Computed values

We ran MACE-MPA-0 (machine-learned potential) on MgCdZn4O6 (P3m1) and found that its incompressibility is 115 GPa. We ran GFN1-xTB (tight binding) on Si3Ge2Sn (P3m1) (uniaxially strained by +1% along [0001]) and found that its strain-induced change in total energy is 0.904 meV/atom and its σ_uniaxial (tensile > 0) is 1.180 GPa. We ran DFT (PBE) on GeSi5N8 (Pm) ((001)-plane biaxial strain: -1.6%) and found that its theoretical VBM–CBM gap is 4.08 eV. We ran PET-OMat-S (machine-learned potential) on CoPt2NiSi4 (Pm) and found that its volume is 13.6 A^3/atom. When zincblende GeC (+3.6% strain along the [111] axis, no transverse cell relaxation) is calculated with DFT (PBE), the strain-induced change in total energy is 19.27 meV/atom and the σ_uniaxial (tensile > 0) is 13.54 GPa. We ran DFT (PBEsol) on TiCo2Hg (Fm-3m) (remark: doubtful) and found that its density of states N(E) averaged over approximately EF ± 0.2 eV is 0.411 states/eV per atom. We ran DFT (PBEsol) on Y3Sc2InN6 (Cm) ((001)-plane biaxial strain: +2%) and found that its unit-cell parameter a is 14.74 Å, its unit cell dimension b is 3.404 Å, its c-axis length is 6.590 Å, its density is 5.746 g/cm^3, its nearest-neighbor distance averaged over all atoms is 2.303 Å and its shortest In–X distance (X in the first shell) is 2.301 Å. When Ge2BiInS5 (P3m1) is calculated with TASK, the hole effective mass (harmonic mean over directions) is 0.432 m0. We ran DFT (PBEsol) on Ba3ZrSn2O9 (Cmmm) and found that its ΔEf is -2.72 eV per atom. We ran DFT (PBE) on BaTiGa4 (P6/mmm) (remark: doubtful: it includes the strain energy of another functional's geometry) and found that its ΔEf is -0.29 eV per atom. When Si2GeSn (R3m) is calculated with PW91, the density of states N(E) averaged over approximately EF ± 0.2 eV is 0.047 states/eV per atom. We ran SevenNet-l3i5 (machine-learned potential) on InBNSb (R3m) (-0.75% uniaxial strain along [11-20]) and found that its volume is 18.4 A^3/atom.